Simulation summary

formula & symmetry & system & functional & remark & result \\
\hline
Sc-doped Cu Σ5 (310)[001] symmetric tilt grain boundary (fcc) & - & solute at the Cu site with the most free volume, 1 atom per 0.81 nm² & r²SCAN & this method missed its lab check & segregation energy from a substitutional site in bulk Cu (negative if bound) -1.44 eV \\
gas-phase reaction ZrF(OH)3 → ZrF(OH)2 + OH & - & - & a collision-limit estimate on r2SCAN-D4//PBE0-D3(BJ) & not checked against measurements & log10 of an upper bound on the high-pressure rate constant in s⁻¹ (200 °C) -39.2; log10 of an upper bound on the high-pressure rate constant in s⁻¹ (300 °C) -29.4; log10 of an upper bound on the high-pressure rate constant in s⁻¹ (400 °C) -22.6 \\
the gas-phase ion-pair formation e⁻ + SeBr2 → SeBr⁺ + Br⁻ + e⁻ & - & - & ωB97M-V//ωB97X-D3(BJ) & not checked against measurements & thermochemical threshold energy at 0 K 7.79 eV \\
Ru(0001) (bare) versus SiOCH, represented by methylated amorphous SiO2 with 2.8 Si–CH3 and 1.4 OH per nm² & - & initial uptake of bis(cyclopentadienyl)ruthenium after the inhibitor 3-hexyne (100 Pa; a full layer wherever it stays), precursor partial pressure 10 Pa & transition-state theory on optB88-vdW//r2SCAN+rVV10 (no better than guessing on published processes) & r2SCAN+rVV10 missed its lab check on sticking probabilities; first steps on ideal surfaces, not a film's selectivity; one patch of a glass that a learned potential made; the slab may have a lower form; this approach missed its lab check on selectivity; uptake on Ru(0001) is rough; uptake on SiOCH may be too low & log10 of the uptake rate on Ru(0001) over that on SiOCH (150 °C) -11.5; log10 of the uptake rate on Ru(0001) over that on SiOCH (250 °C) -10.3; log10 of the uptake rate on Ru(0001) over that on SiOCH (350 °C) -9.2 \\
isolated neutral H–Ni diatomic system & - & lowest-energy electronic solution found, head-on encounter, energy as ECM & scalar-relativistic LDA & not checked against measurements & distance of closest approach (at 1000 eV) 0.1565 Å; distance of closest approach (at 3000 eV) 0.0781 Å \\
a-Nb2O5 & - & one He atom, at one supercell's bottleneck, ringed by 6 Nb and 6 O atoms and centred 1.99 Å from the nearest atom of the empty host, with a closest He–O contact of 2.20 Å & rev-vdW-DF2 on r2SCAN+rVV10 geometries & not checked against measurements; a learned potential made the glass & barrier to permeation (highest point of the easiest path through the glass, relative to the free gas) 0.62 eV; barrier to diffusion (highest point of the easiest path through the glass, relative to the lowest site) 0.61 eV \\
rutile TiO2 with 2 Al_Ti and 1 V_O per 16-f.u. cell & - & film orientation: (101), in-plane lattice: clamped to SnO2, space group: P1, configuration: lowest in energy found, axes: ideal rutile cell & LDA & not checked against measurements; the rutile cell can't hold a distortion that may lower it; for one orientation of the dopants; undoped rutile TiO2 comes out much too soft; includes local shifts around the defects & mean polar displacement of Ti along a 0.018 Å; mean polar displacement of Ti along b 0.027 Å; mean polar displacement of Ti along c 0.065 Å; ionic polarization from formal charges 13.0 μC/cm² \\
amorphous In-Zn oxide (In:Zn = 1:3) & - & O atom (bonded to 1 In and 3 Zn; 2.77 Å from the defect) at an O vacancy holding one H (charge -1; as H on metal; the missing O was bonded to 2 In and 2 Zn; nearest metals Zn at 1.8 Å, In at 2.0 Å, In at 2.3 Å, Zn at 2.4 Å and Zn at 3.3 Å) & LAK on r2SCAN geometries & such values missed their lab check; a learned potential made the glass; it may ionize in a larger cell; metals trap two of the electrons, and in HSE06 such forms are almost never as stable as charge +1 & quadrupole coupling C_Q of ¹⁷O 3.61 MHz \\
gaseous Hf(OOSi(OSiH3)3)CpCl2 & - & - & ωB97X-D3(BJ) & - & dipole moment 3.44 D \\
OH-terminated α-Al2O3(0001) with a bridging-OH coverage of 15.3 per nm² & - & reaction O-AlMe2* → O-Al(CH2)* + CH4 (hydrogen transfer between ligands; following O-H* + AlMe3 → O-AlMe2* + CH4; the grafted Al is bonded to one O and one OH of the surface), slab model with a 1.37 nm² lateral cell & HSE06-D3(BJ)//r2SCAN+rVV10 & not checked against measurements & reaction energy (to the separated products) 2.07 eV; reaction energy (to the adsorbed products, before desorption) 1.86 eV; desorption energy of the gaseous product 0.22 eV \\
Cu-Al compound Cu2Al3 & No. 164 & V_Cu-V_Al divacancy & RPBE & the same calculation in r2SCAN missed its lab check on diffusion in compounds; its lowest form is 2 × Cu vacancy plus Cu on Al's site & effective formation energy (stoichiometric crystal at 300 °C) 0.27 eV \\
disilicon dinitride oxide (Si2N2O) & No. 36 & Al at the Si position, charge +1, spin 1, about C1 symmetry, nucleus: Si with 1 O at 1.61 Å and 3 N at 1.70 to 1.76 Å, 1.76 Å from the atom with the most spin & DD-PBE0 on HSE06 geometries & - & net spin on the atom (in its Voronoi cell) -0.006 electrons \\
bare buckled-dimer Ge(100), p(2×2) cell, following HBr adsorption to 4.7 × 10¹⁴ molecules cm⁻² & - & periodic surface cell, 1.28 nm² in area & r2SCAN+rVV10 & a rebuilt layer, which a real surface needn't reach & number of broken back bonds in the cell 2 \\
gas-phase electron-impact dissociative ionization e + MoOCl4 → MoCl4⁺ + O + 2e & - & - & B2GP-PLYP-D3(BJ)//ωB97X-D3(BJ) & not checked against measurements & thermochemical threshold energy at 0 K 13.68 eV \\
substitutional P on the Rh site 0.5 Å below the Si-terminated (011) surface of MnP-type RhSi & - & off-site relaxation of P, indices for a cell with b < a < c & RPBE on rescaled rev-vdW-DF2 geometries & the same calculation in rev-vdW-DF2 missed its lab check on pure metals; reference state: a whole plane shifted sideways, so it may depend on the slab's size & segregation energy (from the like site 3.3 Å deep, negative if this site is favored) -1.21 eV \\
bare W(110) versus amorphous Si3N4 with 4.3 NH2 and 4.3 NH per nm² & - & initial uptake of tetrakis(dimethylamido)hafnium after the inhibitor benzotriazole (100 Pa; a full layer wherever it stays), precursor at 10 Pa & transition-state theory on rev-vdW-DF2//r2SCAN+rVV10 (no better than guessing on published processes) & this method missed its lab check on sticking probabilities; first steps on ideal surfaces, not a film's selectivity; one patch of a glass that a learned potential made; the limits are for a further step that takes 1 s or no time; the slab has a lower form; this approach missed its lab check on selectivity; uptake on Si3N4 may be too low; uptake on W(110) may be too high & lower limit of log10 of the uptake rate on W(110) over that on Si3N4 (150 °C) 41.7; lower limit of log10 of the uptake rate on W(110) over that on Si3N4 (250 °C) 33.7; lower limit of log10 of the uptake rate on W(110) over that on Si3N4 (350 °C) 28.3; upper limit of log10 of the uptake rate on W(110) over that on Si3N4 (150 °C) 52.6; upper limit of log10 of the uptake rate on W(110) over that on Si3N4 (250 °C) 42.5; upper limit of log10 of the uptake rate on W(110) over that on Si3N4 (350 °C) 35.7 \\
Lu-Pt compound Lu5Pt3 & No. 193 & r2SCAN lattice parameters and atomic positions & r²SCAN & - & mean Fermi velocity 3.10 ×10⁵ m/s \\
an isolated pair of neutral Al and Pd atoms & - & lowest electronic state found, relative to the separate atoms & scalar-relativistic CCSD(T) & not checked against measurements & interaction energy (0.2 Å apart) 10788.8 eV; interaction energy (0.25 Å apart) 6615.3 eV; interaction energy (0.3 Å apart) 4348.8 eV; interaction energy (0.35 Å apart) 3030.0 eV; interaction energy (0.4 Å apart) 2163.7 eV; interaction energy (0.45 Å apart) 1551.5 eV \\
thermal ALD of MoSi2 on Si-terminated tetragonal MoSi2(112) using MoCl5, SiHCl3 and H2 in sequence & - & doses: 10 Pa for 2 s then 100 Pa for 10 s then 100 Pa for 10 s, with 5 s purges & a mean-field microkinetic model on rev-vdW-DF2 (worse than guessing on published processes) & this model missed its lab check; some by-products' volatility is assumed; saturation is unsure, as dense layers rebuild the surface; no growth of MoSi2, with solid MoCl2 favoured; that may be false, as this functional puts deposition too far uphill; not yet steady & net Mo growth per cycle (100 °C) 0.00 atoms/nm²; net Si growth per cycle (100 °C) -0.013 atoms/nm² \\
(101) surface of α-cristobalite SiO2 with 4.9 Q³ silanols/nm² & - & band of the bend of OH bonded to Si (mixed with the motion of the slab's own bonds; the higher in wavenumber of 2 such; one mode per cell) at the reacting site before the step O-H* + Si(nPr)Cl3 → O-SiCl3* + C3H8, computational cell 1.6 nm² in area & PBEsol & such values missed their lab check in r2SCAN+rVV10 & harmonic wavenumber 990 cm-1 \\
second intermediate in the aqueous cleavage of the Si-O bond of Si(CH3)2(OH)-OSiH3 (a cluster model of a low-k organosilicate) by HF & - & 3 further explicit waters, etchant at 1 mol/L, associative path; at this point: adduct & ωB97M-V/SMD//B3LYP-D4 & - & Si-O Wiberg bond order (bond to the leaving group) 0.41; intrinsic atomic orbital charge on the central Si 1.71 e; intrinsic atomic orbital charge on the leaving O -0.98 e; Si-F Wiberg bond order (new bond) 0.45 \\
gas-phase dissociative electron attachment e⁻ + Si(allyl)F3 → SiF3⁻ + allyl & - & - & r2SCAN-D4//ωB97X-D3(BJ) & not checked against measurements & thermochemical threshold energy at 0 K 1.06 eV \\
ferroelectric o-phase (Pca21) Hf0.5Zr0.5O2 (001) layer between two grounded Ru (0001) contacts & - & 8 cation planes thick, ordered alloy, hcp Ru strained to fit the film, abrupt single-domain model, polarization counted from cubic fluorite, at the interface that the polarization points away from & r2SCAN+rVV10 & not checked against measurements; the electrode is strained by up to 5.9% & distance from the film's outermost cations to the electrode's first plane 3.04 Å; buckling of the electrode's first plane 0.15 Å; Bader charge of the nearer half of the electrode 1.95 e/nm²; mean Bader charge of the film's outermost O -1.20 e; greatest height of the film's O beyond its outermost cations 1.32 Å \\
an As vacancy near the interface of Al2O3 on cation-terminated In0.5Ga0.5As(001) & - & 7.9 Å into the In0.5Ga0.5As from interface 2, the lower cation-terminated (001) face of In0.5Ga0.5As against Al2O3, at a site bonded to 2 Ga + 2 In & r²SCAN & one site in one model; one charge is only metastable; includes a wider rearrangement of the stack; the same calculation in HSE06 missed its lab check & transition level above valence band of In0.5Ga0.5As (-1/-2) 0.83 eV \\